Computed values

At the HSEsol level, a SrCa2Ga2(100) slab (I4/mmm) (slab thickness = 9.7 Å) shows a work function Φ of 2.6 eV. According to HSE06 hybrid DFT, a thin (110)-oriented layer of Zr2TaFe (approx. thickness 9 Å, Mn instead of the outermost Fe) has a work function Φ of 4.1 eV. At the HSE06 hybrid DFT level, a thin (110)-oriented layer of MgAuIn (approx. thickness 9 Å, Ag instead of the outermost Au) shows a work function Φ of 4.0 eV. At the BEEF-vdW level, a Ca3Zn2Ga(10-10) slab (P-3m1) (slab thickness = 13.3 Å) shows a work function Φ of 3.3 eV. According to HSE06 hybrid DFT, a Hf2NiGe2(010) slab (C2/m) (slab thickness = 3.9 Å) has a work function Φ of 4.4 eV. At the HSE06 hybrid DFT level, the (100) surface of Ti7Rh (Immm) (7.7 Å film) shows a work function Φ of 3.5 eV. According to HSE03, an IrGe(110) slab (Pnma) (slab thickness = 7.5 Å) has a work function Φ of 4.8 eV. At the HSE06 hybrid DFT level, a Pd2Au2AgCu2(001) slab (C2/m) (slab thickness = 11.8 Å) shows a work function Φ of 4.7 eV. According to r2SCAN meta-GGA, the (100) surface of YNi2Al2 (I4/mmm) (4.0 Å film) has a work function Φ of 3.9 eV. At the DFT (PBEsol) level, a monoclinic wolframite-type cupric tungstate(010) slab (P2/c) (slab thickness = 11.0 Å) (remark: not the ground state) shows a work function Φ of 7.4 eV. According to DFT (PBEsol), a thin (11-20)-oriented layer of NiAuIn2 (approx. thickness 8 Å, Ag instead of the outermost In) has a work function Φ of 4.6 eV. According to DFT (PBEsol), a CaZnSn(001) slab (Pnma) (slab thickness = 15.9 Å) has a work function Φ of 2.7 eV. At the GAM level, a molybdenum diarsenide(010) slab (C2/m) (slab thickness = 9.8 Å) shows a work function Φ of 4.4 eV. At the r2SCAN meta-GGA level, the (11-20) surface of FeCo2Ni (R3m) (6.2 Å film) shows a work function Φ of 4.2 eV. At the HSE06 hybrid DFT level, a ScPtAgIn(110) slab (F-43m) (slab thickness = 11.6 Å) shows a work function Φ of 4.1 eV. At the DFT (PBEsol) level, an IrNiGe2(110) slab (Pmc21) (slab thickness = 9.1 Å) shows a work function Φ of 4.6 eV. According to r2SCAN meta-GGA, the (11-20) surface of AuSnBi (P3m1) (6.3 Å film) has a work function Φ of 4.4 eV. At the HSE06 hybrid DFT level, an In2Te(010) slab (C2/m) (slab thickness = 10.9 Å) shows a work function Φ of 4.2 eV. At the optB88-vdW level, a NbW3Mo2(010) slab (Imma) (slab thickness = 9.5 Å) shows a work function Φ of 4.4 eV. At the HSE06 hybrid DFT level, a Hf2TiNbN4(11-20) slab (R3m) (slab thickness = 4.7 Å) shows a work function Φ of 3.3 eV. At the DFT (PBEsol) level, a Mn3Sb2(10-11) slab (R-3m) (slab thickness = 4.5 Å) (remark: doubtful) shows a work function Φ of 4.3 eV. At the DFT-LDA level, a Hf2RuRh(110) slab (Fm-3m) (slab thickness = 9.1 Å) shows a work function Φ of 4.5 eV. According to DFT (PBEsol), the (101) surface of TiNiCu2 (P4/nmm) (8.8 Å film) has a work function Φ of 4.7 eV. According to DFT-LDA, a Zr2PdAl(110) slab (P4/mmm) (slab thickness = 4.2 Å) has a work function Φ of 3.5 eV. According to DFT (PBEsol), a (110) film of Ta3W (about 9 Å thick, with Re for the outermost W) has a work function Φ of 4.7 eV. According to HSE06 hybrid DFT, an In3Ga2Te3Se2(100) slab (I4/mmm) (slab thickness = 6.2 Å) has a work function Φ of 4.6 eV. At the r2SCAN+SOC level, a TiIrZnGa(110) slab (F-43m) (slab thickness = 12.9 Å) shows a work function Φ of 4.5 eV. According to rev-vdW-DF2, a Cs2TcBr4I2(100) slab (I4/mmm) (slab thickness = 7.8 Å) has a work function Φ of 5.5 eV. According to DFT (PBEsol), a Sc6RuGe2(10-10) slab (P-62m) (slab thickness = 6.2 Å) has a work function Φ of 3.2 eV. At the HSE06 hybrid DFT level, a PdAu2Sn2Sb2(110) slab (C2/m) (slab thickness = 11.8 Å) shows a work function Φ of 4.5 eV. At the rVV10 level, a sheet of HfTaSe2Te2 (Cm) (2 layers) (remark: doubtful) shows a work function Φ of 4.6 eV. At the BLYP level, a thin (0001)-oriented layer of TaRu3 (~9 Å thick) shows a work function Φ of 4.0 eV.